Computed values

We ran r2SCAN on cubic Mn₃IrSi (P2₁3) and found that its electronic DOS at the Fermi energy is 0.43 per eV per atom.